DFT results

| formula | space group | system | theory | remark | result |
|---|---|---|---|---|---|
| 2H-MoTe2 | P63/mmc | Ti substituting for Mo, 1 in 8 | DFT-HSE06 | doubtful: it includes the strain energy of another functional's geometry | substitutional energy -0.4 eV |
| tetragonal TaPd | P4/mmm, no. 123 | - | AM05 | - | DOS near EF (about ±0.2 eV) 0.764 states/eV per atom; avg. Fermi velocity vF 5.285 10⁵ m/s |
| PbCd3SSe3 | Pmm2 | - | DFT-HSE06 | - | theoretical bandgap 1.6 eV |
| tetragonal PtNi4CuAl6 | P4mm, no. 99 | neutral point defect V(Ni) (site 1 of 4), 24-atom cell | vdW-DF2 | - | DOS near EF (about ±0.4 eV) 0.350 states/eV per atom |